DFT results

crystal & theory & remark & result & measured \\
\hline
VRh3/ZnO(10-10) interface & r2SCAN with HSE06 band edges & this method failed its lab check & electron barrier -0.04 eV; hole barrier 2.54 eV & - \\
R-3m PdCoO2(0001) on P3121 GeO2(10-11) & r2SCAN+rVV10 with HSE06 band edges & this method failed a lab check: a barrier's change between two metals on one substrate & electron barrier 1.08 eV; hole barrier 4.35 eV & - \\
NbGa3(112) (I4/mmm) deposited on NdN(100) (Fm-3m) & r2SCAN+rVV10 with HSE06 band edges & this method failed a lab check: a barrier's change between two metals on one substrate; 4f levels left out & electron barrier -0.47 eV; hole barrier 0.96 eV & - \\
Tl(0001) on LaAlO3(10−14) (rhombohedral perovskite structure) & r2SCAN+rVV10 with HSE06 band edges & - & electron barrier 1.28 eV & - \\
Ta(100)–1L GaSe interface & r2SCAN+rVV10 with HSE06 band edges & the sheet didn't stay whole; this method failed a lab check: a barrier's change between two contacts, against spectra & electron barrier 1.876 eV; hole barrier 1.112 eV & - \\
RhSi(110) (P213) deposited on GaAs(110) (F-43m) & r2SCAN+rVV10 with HSE06 band edges & this method failed a lab check: a barrier's change between two metals on one substrate & electron barrier 0.71 eV; hole barrier 0.59 eV & - \\
Dy/3C-SiC(001) interface & r2SCAN with HSE06 band edges & this method failed its lab check; 4f levels left out & electron barrier 0.38 eV; hole barrier 1.84 eV & - \\
YCu2/4H-SiC(0001) interface & r2SCAN with HSE06 band edges & this method failed its lab check & electron barrier 1.20 eV; hole barrier 1.94 eV & - \\
amorphous Al0.8Zn0.2O1.4 on monolayer WS2 & r2SCAN with hybrid band edges & a learned potential made the glass; this method failed its lab check & electron barrier 1.305 eV; hole barrier 3.057 eV & - \\
Ho on AlAs(001) & r2SCAN with HSE06 band edges & this method failed a lab check: a barrier's change between two contacts on one III–V crystal; this method failed a lab check: a barrier's change between two nitrides or other such compounds on Si or Ge; 4f levels left out & electron barrier 0.44 eV; hole barrier 1.56 eV & - \\
Ag3In/4H-SiC(000-1) interface & r2SCAN with HSE06 band edges & this method failed its lab check & electron barrier 2.97 eV; hole barrier 0.16 eV & - \\
Nb(110) on ZrO2(100) (polar orthorhombic hafnia structure) & r2SCAN+rVV10 with HSE06 band edges & - & electron barrier 1.24 eV & - \\
ZrCu5/diamond(001) interface & r2SCAN with HSE06 band edges & this method failed its lab check & electron barrier 3.94 eV; hole barrier 1.36 eV & - \\
Ta2N(10-10) (P-31m) deposited on AlInN2(010) (Pmc21) [wurtzite (10-10)] & r2SCAN+rVV10 with HSE06 band edges & this method failed a lab check: a barrier's change between two metals on one substrate & electron barrier -0.02 eV; hole barrier 2.53 eV & - \\
BaPd(010) (Cmcm) deposited on BeAl2O4(010) (Pnma) & r2SCAN+rVV10 with HSE06 band edges & this method failed a lab check: a barrier's change between two metals on one substrate & electron barrier 2.97 eV; hole barrier 5.43 eV & - \\
Ni(111)/anatase-type TiO2(001) & r2SCAN+rVV10 with HSE06 band edges & - & electron barrier 0.43 eV & Ni on TiO2 (rutile): Schottky barrier for electrons 1.1 eV (film, 298 K, effective barrier, thermally grown oxide on Ti, current-voltage) \\